Simulation summary

vacancy-compensated Ga-doped Pca2₁ ZrO₂, Ga on 6.25% of cation sites and vacancies on 1.56% of O sites, (001) film, +1% biaxial strain, one Zr₃₀Ga₂O₆₃ SQS, lowest-barrier unconstrained switching path found, 32 f.u. / HSE06 on r2SCAN+rVV10 geometries (remark: not checked against measurements; the path passes a structure below both polar states) / polarisation switching barrier 13.9 meV per formula unit
wurtzite Al₀.₇₅Sc₀.₂₅N doped with Si (6.25% of cation sites), charge-compensated by cation vacancies (2.08% of cation sites), uniform switching path through layered-hexagonal, (0001) film, ε_biax = +3%, one quasirandom Al₃₂Sc₁₂Si₃N₄₈ cell / r2SCAN+rVV10 (remark: not checked against measurements) / polarisation switching barrier 121.0 meV per formula unit / relative energy of the reversed state (initial state = 0, dopants not redistributed) 1.4 meV per formula unit / c-axis spontaneous polarization, half the polarization change on switching 98.3 μC cm⁻²